monoclinic Cd₄SbPBr₂ (No. 7); HISS; theoretical HISS band gap 1.91 eV; offset of the lowest direct gap above the band gap calculated with HISS 0.03 eV
tetragonal ZnIn₂GeN₄ (No. 121); HISS; theoretical HISS band gap 2.27 eV; offset of the lowest direct gap above the band gap calculated with HISS 0.00 eV